* Re2TaTi (Fm-3m), pair: Ta Ti: PET-MAD, in a cluster expansion on structures that the potential relaxed and DFT didn't order–disorder transition temperature from an MLIP-based cluster expansion 200 K, temperature of complete disorder from a cluster expansion fitted to a machine-learned potential 210 K, proportion of antisites at 1000 K predicted by a cluster expansion of machine learning interatomic potential energies 50 %, chemical ordering energy from a cluster expansion fitted to a machine-learning potential 9 meV atom⁻¹
* Al4CoMg (Pmma), pair: Al Mg: PET-OMATPES, in a cluster expansion on structures that the potential relaxed and DFT didn't order–disorder transition temperature from an MLIP-based cluster expansion 3790 K, proportion of antisites at 1000 K predicted by a cluster expansion of machine learning interatomic potential energies 0.3 %, chemical ordering energy from a cluster expansion fitted to a machine-learning potential 137 meV atom⁻¹
* BiNaTeSe (R3m), pair: Se Te: PET-MAD, in a cluster expansion on structures that the potential relaxed and DFT didn't order–disorder transition temperature from an MLIP-based cluster expansion 230 K, temperature of complete disorder from a cluster expansion fitted to a machine-learned potential 240 K, proportion of antisites at 1000 K predicted by a cluster expansion of machine learning interatomic potential energies 50 %, chemical ordering energy from a cluster expansion fitted to a machine-learning potential 7 meV atom⁻¹
* Al2Ga2GeO8 (C2/m), pair: Al Ga: PET-MAD, in a cluster expansion on structures that the potential relaxed and DFT didn't order–disorder transition temperature from an MLIP-based cluster expansion 620 K, temperature of complete disorder from a cluster expansion fitted to a machine-learned potential 3720 K, proportion of antisites at 1000 K predicted by a cluster expansion of machine learning interatomic potential energies 31.1 %, chemical ordering energy from a cluster expansion fitted to a machine-learning potential 11 meV atom⁻¹
* AlBeSiO3N (P21/m), pair: Al Be: PET-MAD, in a cluster expansion on structures that the potential relaxed and DFT didn't order–disorder transition temperature from an MLIP-based cluster expansion 2660 K, proportion of antisites at 1000 K predicted by a cluster expansion of machine learning interatomic potential energies 0.8 %, chemical ordering energy from a cluster expansion fitted to a machine-learning potential 55 meV atom⁻¹
* ZrSc4P5 (P63/mmc), pair: Sc Zr: PET-MAD, in a cluster expansion on structures that the potential relaxed and DFT didn't order–disorder transition temperature from an MLIP-based cluster expansion 1090 K, proportion of antisites at 1000 K predicted by a cluster expansion of machine learning interatomic potential energies 27.8 %, chemical ordering energy from a cluster expansion fitted to a machine-learning potential 23 meV atom⁻¹